1. titanite-type CaGe2O5 (space group C2/c): HSE calculated direct band gap 4.66 eV
2. cesium thallium chloride (CsTl4Cl5) (space group P4/m): GGA-PBE magnetic moment 0.00 μB/atom
3. lithium zirconium vanadium oxide (Li2ZrV2O5) (space group C2/c): r²SCAN formation energy from the elements -2.69 eV per atom
4. LiScCl2 (space group P63/mmc): HSE calculated E_gap 0.80 eV
5. SrAgTeF (space group P4/nmm), gap: G0W0, wavelength: 450, thickness: 500: r2SCAN with independent particles and G0W0's gap variation of the optical absorption onset with polarisation 1.10 eV, absorption coefficient at 450 nm 2.47 per μm, maximum theoretical power conversion efficiency (PCE) of a solar absorber layer 500 nm thick 9.9 %, independent-particle electronic dielectric constant 5.71
6. BaGa(BO3)F2 (space group P6_3/m): r2SCAN+rVV10 compression modulus 84 GPa
7. CrSiO2F2 (space group Cmcm): r2SCAN+rVV10 mean atomic volume 12.6 A^3/atom
8. magnesium copper phosphide (MgCuP) (space group Pnma): HSEsol formation energy from the elements -0.55 eV per atom